BaCl₂ (Pnma, #62) by DFT (LDA) => mean electron effective mass 0.69 electron masses
orthorhombic ZnGeN₂ by GLLB-SC => mean electron effective mass 0.18 electron masses
GeBi₂Te₄, 2D form, isotropic in-plane strain of +1% by DFT-PBE (remark: doubtful: the gap is so narrow that the bands may be inverted) => mean electron effective mass 0.09 electron masses
Sc₂TaNbO₈ (P2, #3), [100] axis strained uniaxially by -1.2% by DFT (LDA) => mean electron effective mass 2.00 electron masses